Calculated properties

In experiments on Ar (fcc, Fm-3m), the band gap is 14.2 eV. At the HSE06+D3 level, body-centered cubic Ar shows a computed minimum vertical band gap of 10.19 eV and a ΔE vs. FCC of 3.45 meV atom⁻¹. At the HSE06+D3 level, C4H11NO2S in Pmn2_1 shows a computed minimum vertical band gap of 8.096 eV and a hole effective mass mh* harmonically averaged over directions of 1.469 m_e. According to PBEsol+D3(BJ), C2H6N10S2 in P-1 has a computed minimum vertical band gap of 2.114 eV. According to M05-2X, Al2Se5 in C2/m has a computed minimum vertical band gap of 4.497 eV.